DFT results

compound; symmetry; case; functional; remark; ¹⁷O NQCC [MHz]; N↑ − N↓ in the atom's Voronoi cell [electrons]
monoclinic zirconium oxide; P21/c; Rh_{Zr} defect, charge 0, spin 1/2, about C1 symmetry, nucleus: O with 1 Rh at 1.96 Å and 2 Zr at 2.07 to 2.10 Å, 1.96 Å from the atom with the most spin; r2SCAN on HSE06 geometries; -; -6.23; -0.018
α-aluminium oxide; -; F_{O}–N_{O}, charge -1, spin 1/2, about C1 symmetry, nucleus: O with 4 Al at 1.84 to 2.09 Å, 2.09 Å from the atom with the most spin; r2SCAN on HSE06 geometries; this charge is never the stable one; 2.37; 0.034
monoclinic HfO2; P21/c; Al on Hf's site next to Sn on Hf's site, charge 0, spin 1/2, about C1 symmetry, nucleus: O with 1 Al at 1.93 Å and 2 Hf at 2.02 to 2.04 Å, 2.63 Å from the atom with the most spin; r2SCAN on HSE06 geometries; a lower, rearranged state exists; -0.38; 0.043
ordered Hf0.5Zr0.5O2; Pc; C_{O}–Mg_{Hf}, polar orthorhombic phase, Hf and Zr in alternate (001) planes, charge +1, spin 1/2, on the O site with 2 Hf and 1 Zr at a mean 2.11 Å, about C1 symmetry, nucleus: O with 2 Zr at 2.10 to 2.30 Å and 2 Hf at 2.13 to 2.20 Å, 2.61 Å from the atom with the most spin; r2SCAN on HSE06 geometries; this charge is never the stable one; -1.19; 0.026